Computed values

crystal, case, method, result
gaseous LaBr⁻, "doublet, anion of: lanthanum monobromide", ωB97X-D3(BJ), La–Br interatomic distance 2.773 angstrom
α-cristobalite SiO2(101) slab bearing 4.9 single silanols (≡Si-OH) per square nanometer of surface, "band of the O-H stretch of weakly hydrogen-bonded OH bonded to Si (the lower in wavenumber of 2 such; one mode per cell) at the reacting site before the step O-HfCl3* + N2H4 → O-HfCl2(NHNH2)* + HCl (earlier: HfCl4 binds at O-H and loses Cl as HCl), cell area 1.6 nm²", r2SCAN+rVV10, "average length of the bonds undergoing the stretching vibration 0.969 angstrom; interatomic force constant along the bond axis, from the Cartesian Hessian 45.3 eV/Å²; H···Cl hydrogen-bond length 2.26 angstrom"